Computed values

With rev-vdW-DF2, we obtain for AgGaSe2 in P3m1 an average DOS within approximately ±0.4 eV of the Fermi level of 0.189 states/eV per atom. Calculations on Hf$_2$Nb$_5$ in R$\bar{3}$m with r²SCAN yield a lattice constant a of 4.736 Å, a cell length c of 20.61 Å, a density ρ of 10.22 g cm⁻³ and an average nearest-neighbour interatomic distance of 2.883 Å. With PBEsol, we obtain for Au$_2$Cu$_2$SnSb in R3m a volume per atom of 19.6 Å³ per atom. With HSE06, we obtain for Sr$_2$PtAl in R3m a volume per atom of 34.3 Å³ per atom.